First-principles data

SrNdON (space group P4/mmm), temperature: 600, doping: 20 by DFT (r2SCAN) → transport effective mass of electrons for n = 10²⁰ cm⁻³ at 600 K 0.32 m_0, Nv*K* for electrons (n = 10²⁰ cm⁻³, T = 600 K) 2.8, (S²σ)_max for electron doping along the highest-PF axis (CRTA, τ = 10 fs, T = 600 K) 25.0 μW/(cm K²), transport effective mass of holes for p = 10²⁰ cm⁻³ at 600 K 0.43 m_0, p-type Nv*K* at 600 K and a carrier density of 10²⁰ cm⁻³ 3.4, peak thermoelectric power factor (PF) for holes along the most favourable axis at 600 K with a constant relaxation time of 10 fs 49.1 μW/(cm K²)